First-principles data

Co(acac)2 adsorbed on Al/Co-terminated CoAl(110), acac: acetylacetonate / rev-vdW-DF2 (remark: the program warned about an electronic state) / shortest bond between an Co atom of the adsorbate and an Co atom of the surface 2.75 angstrom / closest C(ads)–Al(surf) contact 2.42 angstrom